Computed values

[r2SCAN] monoclinic Hf3PbO7 (P2_1/m, No. 11): theoretical density = 8.982 g/cm^3, mean nearest-neighbour (NN) spacing = 2.031 Å, unit cell dimension a = 6.980 Å, b lattice parameter = 3.975 Å, c-axis length = 11.49 Å, β angle of the conventional unit cell = 97.72 °
[r2SCAN] monoclinic Ba2Ge2As3P (C2, No. 5): theoretical density = 5.033 g/cm^3, mean nearest-neighbour (NN) spacing = 2.606 Å, unit cell dimension a = 10.89 Å, b lattice parameter = 7.427 Å, c-axis length = 7.387 Å, β angle of the conventional unit cell = 131.7 °
[r2SCAN+rVV10] WMo2STeSe4 (Cm): theoretical density = 7.422 g/cm^3, mean nearest-neighbour (NN) spacing = 2.511 Å, unit cell dimension a = 17.25 Å, b lattice parameter = 3.325 Å, c-axis length = 6.943 Å, β angle of the conventional unit cell = 107.0 °
[r2SCAN+D3(BJ)] monoclinic Al2In2SSe3 (Pm, No. 6): theoretical density = 4.385 g/cm^3, mean nearest-neighbour (NN) spacing = 2.433 Å, unit cell dimension a = 6.628 Å, b lattice parameter = 3.799 Å, c-axis length = 8.596 Å, β angle of the conventional unit cell = 104.8 °
[r2SCAN] Ca4CdCu3O8 (I4/mmm): theoretical density = 4.975 g/cm^3, mean nearest-neighbour (NN) spacing = 2.066 Å, unit cell dimension a = 7.919 Å, c-axis length = 6.296 Å, average nearest-neighbor distance around Cu (CN = 4) = 1.936 Å, average nearest-neighbor distance around Cd (CN = 4) = 2.112 Å
[PBEsol] orthorhombic PtWCr2 (Ama2, No. 40): theoretical density = 14.89 g/cm^3, mean nearest-neighbour (NN) spacing = 2.428 Å, unit cell dimension a = 4.716 Å, b lattice parameter = 6.780 Å, c-axis length = 6.740 Å, average nearest-neighbor distance around Cr (CN = 14) = 2.763 Å
[HSE06] monoclinic Li2B2SeS3 (C2, No. 5): theoretical density = 2.854 g/cm^3, mean nearest-neighbour (NN) spacing = 2.064 Å, unit cell dimension a = 9.843 Å, b lattice parameter = 5.362 Å, c-axis length = 5.478 Å, β angle of the conventional unit cell = 122.0 °
[r2SCAN] cubic RhIrV6 (Pm-3, No. 200): theoretical density = 9.268 g/cm^3, mean nearest-neighbour (NN) spacing = 2.448 Å, average nearest-neighbor distance around Ir (CN = 12) = 2.659 Å, average nearest-neighbor distance around Rh (CN = 12) = 2.659 Å
[r2SCAN] Pd2Cu5 (C2/m): theoretical density = 10.02 g/cm^3, mean nearest-neighbour (NN) spacing = 2.582 Å, unit cell dimension a = 8.253 Å, b lattice parameter = 3.665 Å, c-axis length = 5.875 Å, β angle of the conventional unit cell = 98.27 °
[r2SCAN] triclinic AuAg3O4 (P-1, No. 2): theoretical density = 8.142 g/cm^3, mean nearest-neighbour (NN) spacing = 2.015 Å, average nearest-neighbor distance around Au (CN = 2) = 1.989 Å, average nearest-neighbor distance around Ag (CN = 2) = 2.035 Å
[r2SCAN] tetragonal Ag2PtPdK10O4 (I4/mmm, No. 139): theoretical density = 3.095 g/cm^3, mean nearest-neighbour (NN) spacing = 2.568 Å, unit cell dimension a = 7.525 Å, c-axis length = 18.42 Å, average nearest-neighbor distance around Pt (CN = 2) = 2.048 Å, average nearest-neighbor distance around Pd (CN = 2) = 2.056 Å
[r2SCAN] Hf2TaMoGe2 (Pmc21): theoretical density = 12.32 g/cm^3, mean nearest-neighbour (NN) spacing = 2.647 Å, unit cell dimension a = 3.564 Å, b lattice parameter = 8.435 Å, c-axis length = 6.988 Å, average nearest-neighbor distance around Mo (CN = 6) = 2.673 Å
[HSE06] monoclinic Al8GaScN10 (Cm, No. 8): theoretical density = 3.599 g/cm^3, mean nearest-neighbour (NN) spacing = 1.898 Å, unit cell dimension a = 5.416 Å, b lattice parameter = 15.72 Å, c-axis length = 5.414 Å, β angle of the conventional unit cell = 109.6 °
[PBEsol] GdC2 (I4/mmm): theoretical density = 7.188 g/cm^3, mean nearest-neighbour (NN) spacing = 1.687 Å, average nearest-neighbor distance around Gd (CN = 10) = 2.632 Å [experiment: density 6.939 g/cm³ (X-ray)]
[r2SCAN] tetragonal CuK2BrCl6 (I4/mmm, No. 139): theoretical density = 2.521 g/cm^3, mean nearest-neighbour (NN) spacing = 2.552 Å, unit cell dimension a = 7.423 Å, c-axis length = 10.39 Å, average nearest-neighbor distance around K (CN = 12) = 3.718 Å
[r2SCAN] InGaSbAlAs4 (I-4): theoretical density = 4.875 g/cm^3, mean nearest-neighbour (NN) spacing = 2.543 Å, unit cell dimension a = 5.909 Å, c-axis length = 12.35 Å, average nearest-neighbor distance around Ga (CN = 4) = 2.493 Å, average nearest-neighbor distance around Sb (CN = 4) = 2.789 Å